Task: estimate the GAM result for BiPt2Se3 (R-3m).
Answer: density of states within about 0.4 eV of the Fermi level 0.468 states/eV per atom

Task: estimate the PBEsol result for the neutral point defect Fe_{Ni} (site 3 of 5) in FeNi5 (Amm2) (36-atom simulation cell).
Answer: density of states within about 0.4 eV of the Fermi level 1.118 states/eV per atom, spin polarisation near the Fermi level -57.14 %, net spin moment of the cell 36.51 μB and largest spin moment on one atom 2.666 μB